aluminum bismuth antimonide Al₂BiSb in I-42d by r2SCAN+rVV10 → mean Bader charge (Al) 1.70 e, mean Bader charge (Bi) -1.60 e, mean Bader charge (Sb) -1.80 e
YCuTe2 in P3m1 by r2SCAN+rVV10 → mean Bader charge (Y) 1.82 e, mean Bader charge (Cu) 0.21 e, mean Bader charge (Te) -1.01 e
NiIrAsO₆ in P-31c by r2SCAN+U → mean Bader charge (Ni) 1.44 e, mean Bader charge (Ir) 2.04 e, mean Bader charge (As) 2.81 e, mean Bader charge (O) -1.05 e
Sr₂Cu₂In intermetallic in Cmmm by r2SCAN → mean Bader charge (Sr) 1.29 e, mean Bader charge (Cu) -0.78 e, mean Bader charge (In) -1.03 e
Na2TlMnCl6 in R3 by r2SCAN+U+rVV10 → mean Bader charge (Na) 0.89 e, mean Bader charge (Tl) 1.05 e, mean Bader charge (Mn) 1.46 e, mean Bader charge (Cl) -0.71 e
KTlZn2Cl8 in C2/m by r2SCAN+rVV10 → mean Bader charge (K) 0.89 e, mean Bader charge (Tl) 1.40 e, mean Bader charge (Zn) 1.18 e, mean Bader charge (Cl) -0.58 e
silver aluminum iodide AgAlI₄ in I-4 by r2SCAN+rVV10 → mean Bader charge (Ag) 0.33 e, mean Bader charge (Al) 2.18 e, mean Bader charge (I) -0.63 e
titanium molybdenum germanide Ti₂MoGe in P4/mmm by r2SCAN → mean Bader charge (Ti) 1.14 e, mean Bader charge (Mo) -0.99 e, mean Bader charge (Ge) -1.28 e
La4IrAu2 in C2/m by r2SCAN → mean Bader charge (La) 1.22 e, mean Bader charge (Ir) -2.04 e, mean Bader charge (Au) -1.41 e
K₆Si₂OS₆ in P2₁/c by r2SCAN+rVV10 → mean Bader charge (K) 0.82 e, mean Bader charge (Si) 2.88 e, mean Bader charge (O) -1.73 e, mean Bader charge (S) -1.49 e
titanium tin antimonide Ti₄SnSb₂ in I-42d by r2SCAN → mean Bader charge (Ti) 1.09 e, mean Bader charge (Sn) -1.38 e, mean Bader charge (Sb) -1.48 e
BiGe₅Te₄ in I4/mmm by r2SCAN+rVV10 → mean Bader charge (Bi) 0.08 e, mean Bader charge (Ge) 0.30 e, mean Bader charge (Te) -0.40 e
CaNiCuAl intermetallic in R3m by r2SCAN → mean Bader charge (Ca) 1.39 e, mean Bader charge (Ni) -1.58 e, mean Bader charge (Cu) -1.19 e, mean Bader charge (Al) 1.39 e
Cr₂CoNi intermetallic in Pmmm by r2SCAN → mean Bader charge (Cr) 0.56 e, mean Bader charge (Co) -0.53 e, mean Bader charge (Ni) -0.60 e
calcium copper germanide Ca₂CuGe in P2₁/m by r2SCAN → mean Bader charge (Ca) 1.34 e, mean Bader charge (Cu) -1.02 e, mean Bader charge (Ge) -1.66 e
VIr intermetallic in Cmmm by r2SCAN → mean Bader charge (V) 1.20 e, mean Bader charge (Ir) -1.20 e
calcium copper fluoride CaCu₂F₁₂ in P-4m2 by r2SCAN+rVV10 → mean Bader charge (Ca) 1.74 e, mean Bader charge (Cu) 1.90 e, mean Bader charge (F) -0.46 e
HfZr4N in C2/c by r2SCAN → mean Bader charge (Hf) -0.65 e, mean Bader charge (Zr) 0.65 e, mean Bader charge (N) -1.96 e
Rb2PuF6 in P-3m1 by r2SCAN+U → mean Bader charge (Rb) 0.92 e, mean Bader charge (Pu) 2.70 e, mean Bader charge (F) -0.76 e
B-type Ho₂Si₂O₇ by r2SCAN → mean Bader charge (Ho) 2.28 e, mean Bader charge (Si) 3.31 e, mean Bader charge (O) -1.60 e
sodium silver palladium oxide Na₄AgPd₃O₈ in C2/m by r2SCAN → mean Bader charge (Na) 0.87 e, mean Bader charge (Ag) 0.89 e, mean Bader charge (Pd) 1.25 e, mean Bader charge (O) -1.01 e
PaNiBN in P4/nmm by r2SCAN → mean Bader charge (Pa) 2.02 e, mean Bader charge (Ni) -0.21 e, mean Bader charge (B) 0.20 e, mean Bader charge (N) -2.00 e
Ba3Pd7Sn2 in R-3m by r2SCAN → mean Bader charge (Ba) 1.21 e, mean Bader charge (Pd) -0.63 e, mean Bader charge (Sn) 0.38 e
neptunium beryllium aluminum silicide Np₂Be₄AlSi₃ in P-4m2 by r2SCAN → mean Bader charge (Np) 1.25 e, mean Bader charge (Be) 1.25 e, mean Bader charge (Al) -0.20 e, mean Bader charge (Si) -2.44 e
BaAu₄Ga₂Al intermetallic in R-3m by r2SCAN → mean Bader charge (Ba) 1.31 e, mean Bader charge (Au) -1.04 e, mean Bader charge (Ga) 0.44 e, mean Bader charge (Al) 1.97 e
Rb₂Ga₃ intermetallic in I4/mmm by r2SCAN → mean Bader charge (Rb) 0.70 e, mean Bader charge (Ga) -0.47 e
barium copper phosphide Ba₂Cu₆P₅ in I4/mmm by r2SCAN → mean Bader charge (Ba) 1.34 e, mean Bader charge (Cu) 0.28 e, mean Bader charge (P) -0.88 e
Sc3PtSi3 in Pnma by r2SCAN → mean Bader charge (Sc) 1.51 e, mean Bader charge (Pt) -1.96 e, mean Bader charge (Si) -0.86 e
Y₃Ni₈Ga intermetallic in R3m by r2SCAN → mean Bader charge (Y) 1.54 e, mean Bader charge (Ni) -0.57 e, mean Bader charge (Ga) -0.03 e
C₆H₄CdN₄S₂ in P2₁/m by r2SCAN+rVV10 → mean Bader charge (Cd) 1.26 e, mean Bader charge (C) 0.56 e, mean Bader charge (N) -1.37 e, mean Bader charge (H) 0.12 e, mean Bader charge (S) 0.18 e
CaZr2Zn9 in R-3m by r2SCAN → mean Bader charge (Ca) 1.35 e, mean Bader charge (Zr) 1.20 e, mean Bader charge (Zn) -0.42 e
potassium strontium rhenium hydride KSrReH₉ in Pnma by r2SCAN → mean Bader charge (K) 0.82 e, mean Bader charge (Sr) 1.48 e, mean Bader charge (Re) 1.12 e, mean Bader charge (H) -0.38 e